Relaxed structures from a DFT study of interstitial O at the Ga core of the Lomer edge dislocation in GaAs (F-43m)

They can include metastable forms and reference structures, such as a clean host or a free molecule. Learned potentials proposed many of the starting structures, and made any amorphous part.

The defect in the dipole's cell (As280Ga280O), relaxed in r2SCAN:
561
Lattice="19.9079 -20.1493 -2.0116 19.9108 20.1493 1.9971 0 0 16.0337" pbc="T T T"
Ga 19.895 -18.017 -0.007
As 21.966 -16.56 -0.008
As 18.037 -16.516 -0.008
Ga 20.442 -12.252 -0.008
Ga 24.441 -12.289 -0.009
Ga 16.545 -12.141 -0.006
Ga 12.631 -11.976 -0.005
As 26.519 -10.885 -0.01
As 18.534 -10.755 -0.006
As 22.459 -10.818 -0.009
As 10.616 -10.671 -0.004
As 14.638 -10.677 -0.006
Ga 8.632 -6.67 -0.002
Ga 12.596 -6.669 -0.004
Ga 16.496 -6.562 -0.006
Ga 20.368 -6.477 -0.008
Ga 24.379 -6.471 -0.01
Ga 28.469 -6.379 -0.011
Ga 32.581 -6.378 -0.012
As 10.613 -5.356 -0.003
As 6.727 -5.218 -0.002
As 14.503 -5.22 -0.004
As 18.356 -5.038 -0.007
As 22.32 -5.03 -0.008
As 26.357 -4.977 -0.01
As 34.689 -4.978 -0.013
As 30.523 -4.856 -0.011
Ga 9.386 -1.218 -0.006
Ga 11.825 -1.227 0
Ga 1.471 -0.809 -0.035
Ga 5.535 -0.797 0.018
Ga 15.684 -0.823 -0.008
Ga 19.697 -0.745 -0.008
Ga 23.729 -0.7 -0.009
Ga 37.3 -0.707 -0.014
Ga 27.817 -0.621 -0.01
Ga 33.219 -0.624 -0.013
As 19.524 -19.423 2
Ga 22.256 -15.154 2.001
Ga 18.288 -15.099 1.996
As 20.331 -13.676 1.996
As 24.356 -13.748 1.993
As 16.476 -13.519 1.998
Ga 18.53 -9.36 1.997
Ga 22.456 -9.37 1.994
Ga 26.504 -9.395 1.996
Ga 10.615 -9.328 2
Ga 14.626 -9.33 1.998
As 8.607 -8.013 2.001
As 12.624 -8.013 1.999
As 16.578 -7.932 1.998
As 20.472 -7.902 1.996
As 24.466 -7.932 1.995
As 28.514 -7.875 1.994
Ga 10.611 -4.021 2
Ga 6.844 -3.853 2.001
Ga 14.384 -3.857 1.999
Ga 18.161 -3.625 1.997
Ga 22.132 -3.598 1.996
Ga 26.22 -3.521 1.994
Ga 34.82 -3.524 1.992
Ga 30.522 -3.362 1.993
As 8.789 -2.499 2
As 12.437 -2.506 2
As 5.111 -2.212 2.003
As 16.113 -2.214 1.998
As 20.051 -2.15 1.997
As 24.06 -2.119 1.995
As 36.975 -2.127 1.991
As 28.221 -2.024 1.994
As 32.818 -2.027 1.992
Ga 3.735 1.882 2.003
Ga 8.428 1.936 2.002
Ga 13.113 1.913 1.999
Ga 17.204 2.096 1.997
Ga 21.201 2.144 1.996
Ga 25.131 2.205 1.996
Ga 35.896 2.201 1.99
O 5.491 2.38 2.005
Ga 28.787 2.682 1.994
Ga 32.247 2.682 1.992
As 10.752 3.125 2
As 15.034 3.473 1.999
As 19.114 3.585 1.997
As 23.073 3.637 1.997
As 6.68 3.675 2.002
As 26.767 3.934 1.994
As 34.266 3.935 1.992
As 30.518 4.28 1.993
Ga 8.624 7.74 2.001
Ga 12.648 7.724 2
Ga 16.72 7.867 1.998
Ga 20.708 7.901 1.997
Ga 24.6 8.01 1.995
Ga 28.512 8.173 1.994
As 10.635 9.256 2.001
As 14.64 9.267 1.999
As 18.695 9.338 1.998
As 22.614 9.398 1.996
As 26.505 9.473 1.995
Ga 24.645 13.59 1.995
Ga 16.758 13.673 1.998
Ga 20.772 13.674 1.996
As 18.812 15.11 1.995
As 22.784 15.113 1.995
Ga 19.933 -18.015 3.998
As 22.027 -16.57 4.003
As 18.065 -16.515 4
Ga 20.438 -12.251 4
Ga 24.431 -12.289 3.998
Ga 16.543 -12.141 4.002
Ga 12.63 -11.976 4.004
As 26.515 -10.886 3.999
As 18.531 -10.754 4.002
As 22.454 -10.815 3.999
As 10.615 -10.67 4.005
As 14.637 -10.676 4.003
Ga 8.632 -6.67 4.005
Ga 12.596 -6.669 4.003
Ga 16.496 -6.562 4.002
Ga 20.368 -6.478 4
Ga 24.378 -6.471 3.999
Ga 28.468 -6.379 3.999
Ga 32.581 -6.377 3.999
As 10.614 -5.356 4.003
As 6.727 -5.218 4.004
As 14.503 -5.22 4.003
As 18.356 -5.038 4.001
As 22.319 -5.03 4
As 26.356 -4.977 3.999
As 34.689 -4.978 3.998
As 30.523 -4.855 3.998
Ga 9.387 -1.218 4.006
Ga 11.826 -1.228 4.001
Ga 1.472 -0.809 4.042
Ga 5.536 -0.797 3.988
Ga 15.685 -0.823 4.004
Ga 19.697 -0.745 4.001
Ga 23.729 -0.7 4
Ga 37.3 -0.707 3.995
Ga 27.817 -0.621 3.998
Ga 33.22 -0.624 3.997
As 13.495 0.525 4.004
As 7.752 0.565 3.976
As 17.563 0.692 4.002
As 21.59 0.743 4.001
As 25.623 0.816 4
As 35.41 0.813 3.996
As 29.277 1.345 3.998
As 31.762 1.344 3.997
Ga 10.665 4.644 4.021
Ga 14.854 4.91 4.005
Ga 18.895 5.008 4.002
Ga 22.856 5.053 4.001
Ga 26.682 5.307 3.999
Ga 34.371 5.307 3.996
Ga 30.526 5.579 3.997
As 12.68 6.224 4.008
As 8.645 6.259 4.028
As 16.81 6.416 4.004
As 20.821 6.478 4.002
As 24.668 6.633 3.999
As 28.517 6.839 3.999
As 32.535 6.839 3.997
Ga 10.625 10.755 4.008
Ga 14.645 10.755 4.005
Ga 18.691 10.783 4.003
Ga 22.614 10.792 4
Ga 26.516 10.82 3.999
As 16.677 12.216 4.003
As 24.565 12.22 3.999
As 12.635 12.277 4.005
As 20.672 12.251 4.001
Ga 18.991 16.536 4.002
Ga 22.969 16.526 4.001
As 21.058 17.975 4.001
As 3.557 0.597 4.063
Ga 6.477 4.985 4.078
As 19.546 -19.41 6.007
Ga 18.287 -15.097 6.005
Ga 22.253 -15.144 6.006
As 20.325 -13.674 6.005
As 24.344 -13.742 6.003
As 16.474 -13.518 6.007
Ga 18.529 -9.36 6.006
Ga 22.454 -9.369 6.004
Ga 26.5 -9.396 6.003
Ga 30.532 -9.393 6.01
Ga 10.615 -9.327 6.008
Ga 14.625 -9.33 6.007
As 8.607 -8.012 6.009
As 12.623 -8.012 6.007
As 16.577 -7.931 6.006
As 20.471 -7.901 6.005
As 24.464 -7.931 6.003
As 28.512 -7.876 6.003
Ga 10.613 -4.021 6.006
Ga 6.843 -3.858 6.009
Ga 14.384 -3.859 6.006
Ga 18.162 -3.626 6.006
Ga 22.131 -3.598 6.004
Ga 26.22 -3.521 6.003
Ga 34.822 -3.522 6.001
Ga 30.522 -3.361 6.002
As 8.788 -2.503 6.006
As 12.438 -2.505 6.005
As 5.123 -2.206 6.001
As 16.114 -2.215 6.007
As 20.051 -2.15 6.006
As 24.059 -2.119 6.004
As 36.979 -2.125 6.001
As 28.221 -2.024 6.003
As 32.82 -2.026 6.002
Ga 8.185 1.905 6
Ga 13.062 1.909 6.006
Ga 4.018 2.079 6.002
Ga 17.187 2.096 6.005
Ga 21.196 2.144 6.005
Ga 25.13 2.205 6.004
Ga 35.914 2.203 5.998
Ga 28.79 2.682 6.003
Ga 32.256 2.682 6
As 10.627 3.106 6.011
As 6.232 3.454 6.004
As 15.002 3.467 6.008
As 19.103 3.584 6.006
As 23.07 3.637 6.005
As 26.769 3.934 6.003
As 34.277 3.934 6
As 30.524 4.279 6.001
Ga 8.628 7.746 6.031
Ga 12.646 7.724 6.015
Ga 16.718 7.867 6.009
Ga 20.708 7.901 6.006
Ga 24.599 8.01 6.004
Ga 28.512 8.173 6.003
As 10.636 9.26 6.019
As 14.639 9.268 6.01
As 18.694 9.338 6.008
As 22.613 9.398 6.004
As 26.505 9.474 6.003
Ga 24.645 13.59 6.003
Ga 16.758 13.674 6.009
Ga 20.772 13.674 6.007
As 18.812 15.11 6.008
As 22.784 15.113 6.006
Ga 19.944 -18.007 8.01
As 22.039 -16.569 8.009
As 18.069 -16.514 8.009
Ga 20.436 -12.251 8.009
Ga 24.431 -12.287 8.008
Ga 16.543 -12.14 8.011
Ga 12.63 -11.976 8.012
As 26.511 -10.888 8.007
As 18.53 -10.753 8.01
As 22.452 -10.816 8.008
As 10.615 -10.67 8.013
As 14.637 -10.676 8.011
Ga 8.634 -6.67 8.013
Ga 12.596 -6.67 8.011
Ga 16.496 -6.562 8.011
Ga 20.368 -6.478 8.009
Ga 24.377 -6.47 8.007
Ga 28.467 -6.378 8.006
Ga 32.583 -6.373 8.006
As 10.615 -5.355 8.011
As 6.728 -5.22 8.013
As 14.503 -5.22 8.011
As 18.356 -5.039 8.01
As 22.319 -5.029 8.009
As 26.356 -4.976 8.007
As 34.692 -4.976 8.006
As 30.523 -4.855 8.006
Ga 9.397 -1.234 8.012
Ga 11.832 -1.235 8.012
Ga 1.53 -0.751 8.018
Ga 5.551 -0.826 8.011
Ga 15.681 -0.822 8.011
Ga 19.694 -0.744 8.01
Ga 23.729 -0.7 8.008
Ga 37.316 -0.703 8.003
Ga 27.818 -0.621 8.007
Ga 33.227 -0.622 8.005
As 7.747 0.531 8.011
As 13.485 0.53 8.012
As 3.671 0.688 8.018
As 17.558 0.694 8.01
As 21.588 0.744 8.009
As 25.623 0.817 8.009
As 35.424 0.816 8.003
As 29.281 1.344 8.006
As 31.768 1.345 8.005
Ga 10.62 4.633 8.014
Ga 6.395 4.9 8.009
Ga 14.836 4.91 8.012
Ga 18.888 5.008 8.01
Ga 22.853 5.053 8.009
Ga 26.68 5.307 8.007
Ga 34.37 5.307 8.004
Ga 30.526 5.579 8.006
As 8.581 6.21 8.012
As 12.655 6.213 8.013
As 16.799 6.412 8.011
As 20.816 6.477 8.01
As 24.666 6.632 8.008
As 28.517 6.838 8.006
As 32.535 6.839 8.005
Ga 14.644 10.755 8.015
Ga 18.69 10.783 8.012
Ga 22.615 10.792 8.008
Ga 26.517 10.819 8.007
As 16.677 12.216 8.013
As 24.566 12.22 8.007
As 12.634 12.278 8.017
As 20.672 12.25 8.01
Ga 18.987 16.529 8.021
Ga 22.983 16.527 8.01
As 21.058 17.961 8.037
As 19.546 -19.41 10.013
Ga 18.287 -15.097 10.014
Ga 22.253 -15.144 10.012
As 20.325 -13.674 10.013
As 24.344 -13.742 10.012
As 16.474 -13.518 10.015
Ga 18.528 -9.359 10.015
Ga 22.454 -9.37 10.012
Ga 26.5 -9.396 10.01
Ga 30.531 -9.394 10.002
Ga 10.616 -9.327 10.017
Ga 14.625 -9.329 10.015
As 8.607 -8.012 10.018
As 12.623 -8.011 10.016
As 16.577 -7.931 10.015
As 20.471 -7.902 10.013
As 24.464 -7.931 10.011
As 28.511 -7.877 10.009
Ga 10.615 -4.025 10.017
Ga 6.845 -3.861 10.018
Ga 14.386 -3.861 10.016
Ga 18.162 -3.626 10.014
Ga 22.131 -3.598 10.013
Ga 26.22 -3.521 10.011
Ga 34.827 -3.521 10.009
Ga 30.523 -3.361 10.01
As 8.791 -2.508 10.017
As 12.44 -2.509 10.017
As 5.119 -2.213 10.02
As 16.112 -2.214 10.015
As 20.05 -2.15 10.014
As 24.059 -2.119 10.012
As 36.986 -2.121 10.008
As 28.222 -2.024 10.011
As 32.824 -2.025 10.009
Ga 8.179 1.908 10.019
Ga 13.053 1.911 10.015
Ga 4.048 2.092 10.02
Ga 17.183 2.098 10.014
Ga 21.194 2.145 10.013
Ga 25.13 2.206 10.013
Ga 35.919 2.205 10.007
Ga 28.792 2.682 10.01
Ga 32.258 2.682 10.009
As 10.617 3.106 10.017
As 6.236 3.465 10.019
As 14.996 3.467 10.015
As 19.101 3.584 10.014
As 23.07 3.637 10.013
As 26.77 3.933 10.011
As 34.28 3.933 10.009
As 30.525 4.279 10.01
Ga 8.599 7.712 10.018
Ga 12.635 7.718 10.016
Ga 16.713 7.865 10.015
Ga 20.706 7.9 10.013
Ga 24.599 8.009 10.012
Ga 28.512 8.173 10.01
As 10.616 9.241 10.017
As 14.631 9.262 10.016
As 18.691 9.336 10.015
As 22.612 9.397 10.012
As 26.505 9.473 10.011
Ga 24.647 13.586 10.012
Ga 16.758 13.672 10.019
Ga 20.776 13.673 10.014
As 18.813 15.107 10.023
As 22.789 15.111 10.013
Ga 19.933 -18.015 12.021
As 22.026 -16.57 12.014
As 18.064 -16.514 12.018
Ga 20.438 -12.251 12.018
Ga 24.431 -12.289 12.017
Ga 16.543 -12.14 12.019
Ga 12.63 -11.976 12.02
As 26.515 -10.887 12.014
As 18.531 -10.754 12.019
As 22.454 -10.815 12.017
As 10.615 -10.67 12.021
As 14.637 -10.676 12.019
Ga 8.634 -6.67 12.023
Ga 12.597 -6.67 12.021
Ga 16.496 -6.562 12.02
Ga 20.369 -6.478 12.017
Ga 24.378 -6.471 12.015
Ga 28.468 -6.379 12.013
Ga 32.581 -6.378 12.011
As 10.615 -5.355 12.023
As 6.728 -5.22 12.023
As 14.503 -5.22 12.022
As 18.357 -5.039 12.018
As 22.319 -5.03 12.017
As 26.356 -4.977 12.015
As 34.69 -4.978 12.012
As 30.523 -4.856 12.013
Ga 9.397 -1.234 12.021
Ga 11.832 -1.235 12.022
Ga 1.529 -0.751 12.022
Ga 5.551 -0.826 12.028
Ga 15.681 -0.822 12.019
Ga 19.694 -0.744 12.018
Ga 23.729 -0.7 12.017
Ga 37.316 -0.703 12.012
Ga 27.818 -0.621 12.015
Ga 33.227 -0.622 12.013
As 7.746 0.531 12.027
As 13.485 0.53 12.019
As 3.671 0.687 12.023
As 17.558 0.694 12.017
As 21.588 0.744 12.017
As 25.623 0.817 12.017
As 35.424 0.816 12.011
As 29.281 1.344 12.015
As 31.768 1.345 12.014
Ga 10.62 4.633 12.02
Ga 6.395 4.9 12.028
Ga 14.836 4.91 12.019
Ga 18.889 5.008 12.018
Ga 22.853 5.053 12.017
Ga 26.68 5.307 12.015
Ga 34.37 5.307 12.013
Ga 30.526 5.579 12.014
As 8.581 6.21 12.024
As 12.655 6.213 12.02
As 16.799 6.412 12.019
As 20.817 6.477 12.018
As 24.666 6.632 12.016
As 28.517 6.839 12.015
As 32.535 6.839 12.013
Ga 14.642 10.752 12.018
Ga 18.691 10.782 12.018
Ga 22.615 10.79 12.016
Ga 26.518 10.818 12.016
As 16.675 12.211 12.019
As 20.674 12.249 12.018
As 24.567 12.217 12.016
As 12.634 12.277 12.017
Ga 19.005 16.548 12.019
Ga 22.983 16.522 12.018
As 21.088 17.993 12.018
As 19.523 -19.423 14.019
Ga 22.255 -15.154 14.017
Ga 18.288 -15.099 14.023
As 20.331 -13.675 14.021
As 24.355 -13.748 14.022
As 16.476 -13.519 14.023
Ga 18.53 -9.36 14.023
Ga 22.456 -9.37 14.021
Ga 26.504 -9.395 14.018
Ga 10.616 -9.328 14.026
Ga 14.626 -9.33 14.024
As 8.607 -8.012 14.027
As 12.624 -8.012 14.025
As 16.578 -7.932 14.024
As 20.472 -7.902 14.022
As 24.466 -7.932 14.02
As 28.514 -7.876 14.018
Ga 10.613 -4.021 14.028
Ga 6.843 -3.858 14.027
Ga 14.384 -3.858 14.026
Ga 18.162 -3.626 14.021
Ga 22.132 -3.598 14.021
Ga 26.221 -3.521 14.019
Ga 34.821 -3.523 14.016
Ga 30.522 -3.362 14.018
As 8.788 -2.503 14.027
As 12.438 -2.505 14.03
As 5.122 -2.206 14.038
As 16.114 -2.215 14.022
As 20.051 -2.15 14.022
As 24.06 -2.119 14.021
As 36.978 -2.126 14.014
As 28.222 -2.024 14.019
As 32.819 -2.026 14.016
Ga 8.185 1.905 14.038
Ga 13.061 1.909 14.025
Ga 4.018 2.078 14.039
Ga 17.187 2.096 14.022
Ga 21.196 2.144 14.021
Ga 25.13 2.205 14.021
Ga 35.914 2.204 14.016
Ga 28.79 2.682 14.018
Ga 32.256 2.682 14.019
As 10.626 3.106 14.024
As 6.231 3.453 14.034
As 15.002 3.467 14.023
As 19.103 3.584 14.022
As 23.071 3.637 14.021
As 26.769 3.934 14.019
As 34.277 3.934 14.017
As 30.524 4.279 14.018
Ga 8.627 7.745 14.005
Ga 12.646 7.723 14.018
Ga 16.718 7.867 14.022
Ga 20.708 7.9 14.021
Ga 24.6 8.009 14.02
Ga 28.512 8.173 14.019
As 10.636 9.259 14.016
As 14.638 9.266 14.022
As 18.694 9.337 14.022
As 22.614 9.397 14.021
As 26.505 9.473 14.02
Ga 24.647 13.586 14.019
Ga 16.757 13.671 14.02
Ga 20.775 13.673 14.022
As 18.812 15.106 14.014
As 22.788 15.111 14.022
As 13.495 0.525 16.027
As 3.557 0.596 15.977
As 17.563 0.692 16.025
As 21.59 0.743 16.025
As 25.623 0.816 16.025
As 35.41 0.813 16.018
As 29.277 1.345 16.023
As 31.762 1.344 16.022
Ga 10.665 4.643 16.013
Ga 14.854 4.91 16.026
Ga 6.476 4.984 15.959
Ga 18.895 5.007 16.026
Ga 22.856 5.053 16.026
Ga 26.682 5.307 16.023
Ga 34.371 5.307 16.021
Ga 30.526 5.579 16.022
As 12.68 6.224 16.026
As 8.644 6.258 16.008
As 16.81 6.415 16.027
As 20.821 6.478 16.026
As 24.668 6.633 16.024
As 28.517 6.839 16.023
As 32.535 6.839 16.021
Ga 10.624 10.755 16.026
Ga 14.645 10.755 16.027
Ga 18.691 10.782 16.027
Ga 22.615 10.791 16.025
Ga 26.517 10.819 16.024
As 16.677 12.216 16.027
As 20.673 12.25 16.026
As 24.566 12.22 16.025
As 12.635 12.277 16.028
Ga 18.986 16.528 16.016
Ga 22.982 16.527 16.025
As 21.057 17.96 15.998
As 7.751 0.565 16.062
